DFT results

Within transition-state theory on HSE06-D3(BJ)//r2SCAN+rVV10, the etch step (*Si)2(*SiCl)SiCl + HCl(g) → (*Si)(*SiCl)SiCl2 + *SiH (HCl breaking the Si-Si back bond; biaxially strained by +2%) on Cl-terminated Si(100)-(2×1) (one Cl per dimer atom) (1.23 nm² surface cell) (remark: r2SCAN+rVV10 missed its lab check on barriers) is found to have a log10 of the forward rate per vacant site (s⁻¹) from the gas at a reactant partial pressure of 1 Torr and 25 °C of -20.5, a log10 of the forward rate per vacant site (s⁻¹) from the gas at a reactant partial pressure of 1 Torr and 250 °C of -10.5, a log10 of the forward rate per vacant site (s⁻¹) from the gas at a reactant partial pressure of 1 Torr and 600 °C of -5.1, a log₁₀[k(25 °C)/s⁻¹] for reaction from the adsorbed complex of -14.8 and a log₁₀[k(250 °C)/s⁻¹] for reaction from the adsorbed complex of -4.0.
The etch step (*O)2SiF2 + H2S(g) → (*O)SiF2(SH) + *OH (H2S breaking the Si-O back bond) on OH-terminated α-quartz SiO₂(0001) (geminal silanols, 9.7 OH/nm²) (1.44 nm² surface cell) was studied in transition-state theory on HSE06-D3(BJ)//r2SCAN+rVV10 (remark: r2SCAN+rVV10 missed its lab check on barriers; a higher saddle may lie on the way), where its log10 of the forward rate per vacant site (s⁻¹) from the gas at a reactant partial pressure of 1 Torr and 25 °C equals -25.4, its log10 of the forward rate per vacant site (s⁻¹) from the gas at a reactant partial pressure of 1 Torr and 250 °C equals -13.9, its log10 of the forward rate per vacant site (s⁻¹) from the gas at a reactant partial pressure of 1 Torr and 600 °C equals -7.6, its log₁₀[k(25 °C)/s⁻¹] for reaction from the adsorbed complex equals -23.0, its log₁₀[k(250 °C)/s⁻¹] for reaction from the adsorbed complex equals -8.3 and its log₁₀[k(600 °C)/s⁻¹] for reaction from the adsorbed complex equals -0.5.